| Compound | Symmetry | Functional | Remark | Result | experiment |
|---|---|---|---|---|---|
| hexagonal Ta2BP | P63/mmc | PET-OMAD-S (machine-learned potential) | - | Hill shear modulus 138.9 GPa; VRH-averaged elastic modulus E 343.1 GPa; C11 341.1 GPa; C12 122.3 GPa; C13 156.5 GPa; C33 405.8 GPa | - |
| triclinic Ga7N3Sb2As2 | P1 | PET-OMat-S (machine-learned potential) | - | Hill shear modulus 45.80 GPa; VRH-averaged elastic modulus E 114.9 GPa; frequency of the highest optical mode at Γ in the computed cell 495.0 1/cm; mixing energy relative to Ga7N3As4 and Ga7N3Sb4 in the R3 structure 16.53 meV per atom; ν_VRH 0.254; longitudinal acoustic velocity (polycrystalline average) 4.901 km/s | - |
| orthorhombic ordered GaP0.6Sb0.4 | Imm2 | PBEsol | - | Hill shear modulus 42.20 GPa; VRH-averaged elastic modulus E 104.9 GPa; ν_VRH 0.243; empirical Vickers hardness estimate 6.373 GPa; longitudinal acoustic velocity (polycrystalline average) 5.029 km/s | - |
| rhombohedral SrCaNCl | R-3m | PBEsol | - | Hill shear modulus 35.74 GPa; VRH-averaged elastic modulus E 88.97 GPa; C11 113.8 GPa; C12 35.50 GPa; C13 30.43 GPa | - |
| tetragonal V2Ag3 intermetallic | I4/mmm | MACE-MPA-0 (machine-learned potential) | - | Hill shear modulus 27.73 GPa; VRH-averaged elastic modulus E 76.56 GPa; C11 198.2 GPa; C12 45.07 GPa; C13 80.17 GPa; C33 153.4 GPa | - |
| monoclinic titanium tantalum vanadium carbide Ti2TaV3C4 | C2 | PET-OMat-S (machine-learned potential) | - | Hill shear modulus 119.0 GPa; VRH-averaged elastic modulus E 296.0 GPa; frequency of the highest optical mode at Γ in the computed cell 737.2 1/cm; mixing energy relative to TiTa2C2 and TiV2C2 in the Immm structure 18.92 meV per atom; ν_VRH 0.243; longitudinal acoustic velocity (polycrystalline average) 7.162 km/s | - |
| tetragonal aluminum nitride AlN | P42/mnm | PET-OMAD-S (machine-learned potential) | - | Hill shear modulus 92.02 GPa; VRH-averaged elastic modulus E 236.4 GPa; energy difference ΔE with respect to the wurtzite phase 41.82 meV per atom; ν_VRH 0.285; empirical Vickers hardness estimate 13.89 GPa; longitudinal acoustic velocity (polycrystalline average) 9.894 km/s | AlN (P63mc): shear modulus = 131 GPa, Young's modulus = 350 GPa (typical value), Poisson's ratio = 0.25 (ceramic, 298 K), Knoop hardness = 1200 kgf/mm² (ceramic, 100 g load); AlN (wurtzite, P63mc): longitudinal speed of sound = 10127 m/s |
| Ga2Al5As5Sb2 | R3m | PET-OMat-S (machine-learned potential) | - | Hill shear modulus 36.06 GPa; VRH-averaged elastic modulus E 90.06 GPa; C11 113.5 GPa; C12 36.49 GPa; C13 28.64 GPa; C33 122.9 GPa | - |
| orthorhombic manganese palladium oxide MnPd3O6 | Cmmm | MACE-MPA-0 (machine-learned potential) | - | Hill shear modulus 54.03 GPa; VRH-averaged elastic modulus E 146.1 GPa; frequency of the highest optical mode at Γ in the computed cell 613.2 1/cm; ν_VRH 0.352; longitudinal acoustic velocity (polycrystalline average) 5.939 km/s; shear sound speed (polycrystalline) 2.837 km/s | - |
| triclinic cobalt rhodium indium oxide CoRhIn2O8 | P-1 | PBEsol | doubtful | Hill shear modulus 72.29 GPa; VRH-averaged elastic modulus E 186.4 GPa; frequency of the highest optical mode at Γ in the computed cell 687.8 1/cm; mixing energy relative to RhInO4 and CoInO4 in the P21/c structure 4.158 meV per atom; ν_VRH 0.289; longitudinal acoustic velocity (polycrystalline average) 6.106 km/s | - |
| orthorhombic Ti3Zn2Cd intermetallic | Cmmm | MACE-MPA-0 (machine-learned potential) | - | Hill shear modulus 48.15 GPa; VRH-averaged elastic modulus E 126.3 GPa; ν_VRH 0.311; longitudinal acoustic velocity (polycrystalline average) 5.223 km/s; shear sound speed (polycrystalline) 2.734 km/s; Debye characteristic temperature from elastic data 356.8 K | - |
| GaAs2 | Pa-3 | PBEsol | - | Hill shear modulus 28.44 GPa; VRH-averaged elastic modulus E 75.32 GPa; C11 119.9 GPa; C12 47.02 GPa; C44 24.09 GPa; ν_VRH 0.324 | - |
| NaAg3HfS4 | P-43m | MACE-MPA-0 (machine-learned potential) | - | Hill shear modulus 14.94 GPa; VRH-averaged elastic modulus E 38.82 GPa; C11 57.19 GPa; C12 19.61 GPa; C44 12.82 GPa; ν_VRH 0.299 | - |
| trigonal thallium tin gallium fluoride TlSnGaF6 | P3 | rVV10 | - | Hill shear modulus 11.93 GPa; VRH-averaged elastic modulus E 30.28 GPa; C11 56.30 GPa; C12 33.38 GPa; C13 12.17 GPa | - |
| tetragonal Sc2CuAg intermetallic | P4/mmm | PBEsol | - | Hill shear modulus 37.37 GPa; VRH-averaged elastic modulus E 99.11 GPa; C11 126.9 GPa; C12 77.69 GPa; C13 79.55 GPa; C33 126.5 GPa | - |
| orthorhombic hafnium titanium nitride HfTi2N | Cmmm | PET-OMat-S (machine-learned potential) | - | Hill shear modulus 80.04 GPa; VRH-averaged elastic modulus E 201.6 GPa; ν_VRH 0.260; longitudinal acoustic velocity (polycrystalline average) 5.541 km/s; shear sound speed (polycrystalline) 3.157 km/s; Debye characteristic temperature from elastic data 424.6 K | - |